Calculated properties

## HfZrSi2O8 in I-4m2
PET-OMAD-S (machine-learned potential) results
polycrystalline transverse sound velocity: 4.223 km s⁻¹
θD from elastic constants: 634.7 K

## GaBAs2 in R3m, +1.6% biaxial strain in the (0001) plane
GGA-PBEsol results
polycrystalline transverse sound velocity: 3.443 km s⁻¹
θD from elastic constants: 428.5 K

## BaMg2SbAs in C2/m
PET-OMAD-S (machine-learned potential) results
polycrystalline transverse sound velocity: 2.503 km s⁻¹
θD from elastic constants: 268.7 K

## TaMo in Pm-3m
PET-OMAD-S (machine-learned potential) results
polycrystalline transverse sound velocity: 1.943 km s⁻¹
θD from elastic constants: 257.7 K

## silver metasilicate in Cmcm
GGA-PBEsol results
polycrystalline transverse sound velocity: 2.005 km s⁻¹
θD from elastic constants: 277.4 K

## MgHgS2 in P-4m2, ε_[001] = -3%, uniaxial
GGA-PBEsol results
polycrystalline transverse sound velocity: 1.788 km s⁻¹
θD from elastic constants: 208.9 K

## CuAu-ordered Ga2PAs, (001) in-plane biaxial strain of -2%
GGA-PBEsol results
polycrystalline transverse sound velocity: 3.143 km s⁻¹
θD from elastic constants: 378.0 K

## B3N2As in I-4m2, (001) in-plane biaxial strain of +0.8%
GGA-PBEsol results
polycrystalline transverse sound velocity: 6.903 km s⁻¹
θD from elastic constants: 1120 K

## ZrSc3N4 in Pm-3m
GGA-PBEsol results
polycrystalline transverse sound velocity: 5.848 km s⁻¹
θD from elastic constants: 855.9 K

## Zn4TeO3 in P-43m
PET-OMAD-S (machine-learned potential) results
polycrystalline transverse sound velocity: 1.998 km s⁻¹
θD from elastic constants: 273.2 K

## TiVRu2 in Fm-3m
GGA-PBEsol results
polycrystalline transverse sound velocity: 3.398 km s⁻¹
θD from elastic constants: 474.6 K

## InAl2SbAs2 in I-4m2
GGA-PBE results
polycrystalline transverse sound velocity: 2.648 km s⁻¹
θD from elastic constants: 290.1 K

## HfZrC2 in P4/mmm
PET-OMAD-S (machine-learned potential) results
polycrystalline transverse sound velocity: 3.884 km s⁻¹
θD from elastic constants: 552.1 K

## germanium carbide in R-3m, (0001) in-plane biaxial strain of +1.2%
GGA-PBEsol results
polycrystalline transverse sound velocity: 4.798 km s⁻¹
θD from elastic constants: 676.4 K

## Ba4Te3S in Pm-3m
GGA-PBEsol results
polycrystalline transverse sound velocity: 1.955 km s⁻¹
θD from elastic constants: 189.9 K

## MgZnSSe in P3m1, (0001) in-plane biaxial strain of -1.5%
GGA-PBEsol results
polycrystalline transverse sound velocity: 2.358 km s⁻¹
θD from elastic constants: 281.9 K